DFT results

Compound  System  Method  Remark  Result
clean Si(001)-2×1  reaction H2O(g) → OH* + H* (dissociative adsorption) at neighbouring atoms of two dimers in one row (bare Ge and bare Ge), 2.36 nm² cell  r2SCAN+rVV10  the adsorbed state is at another site  difference in zero-point energy between the transition state and the adsorbed state -0.17 eV; zero-point vibrational energy (ZPVE) correction to the adsorption energy of the reactant before it reacts 0.11 eV
AlN(10-10), with one NH2 on each top Al and one H on each top N  etch step *Al + *NH2 + HF(g) → *Al-F + NH3(g) (HF turning NH2 into NH3), 0.93 nm² cell  r2SCAN+rVV10  the saddle covers only a later part of the step  zero-point correction to the activation barrier (from the start of the path) 0.01 eV; vibrational zero-point correction to the saddle-point energy relative to the infinitely separated reactants 0.14 eV
otherwise H-passivated Si(001)-2×1 surface with rebonded SB steps  reaction GeH3C4H9(g) → GeH2C4H9* + H* (dissociative adsorption) at two neighbouring rebonded atoms at a step's foot (bare Si and bare Si), surface supercell of 4.73 nm²  r2SCAN+rVV10  the saddle may be that of another motion  difference in zero-point energy between the transition state and the adsorbed state -0.04 eV; ZPE contribution to the saddle-point energy relative to the separated reactants -0.05 eV
α-cristobalite SiO2(101) with 4.9 NH2 per nm²  reaction N-H* + SiCl4 → N-SiCl3* + HCl (first ligand exchange), 1.63 nm² cell  r2SCAN+rVV10  the surface is metastable, as it has a lower form  ZPE(TS) − ZPE(adsorbed reactants) -0.05 eV; ΔE$_{ZPE}$ of the TS, referenced to infinitely separated reactants 0.02 eV; ΔZPE of adsorption prior to reaction 0.07 eV; ΔZPE (separated reactants → separated products) -0.14 eV